{"compound": "ordered Fe3Si0.5Ge0.5", "space_group": "P4/mmm", "method": "PBEsol", "net moment [μB/atom]": 1.2}
{"compound": "V5Si", "space_group": "Cmmm", "method": "MVS", "density of states within about 0.2 eV of the Fermi level [states/eV per atom]": 0.773}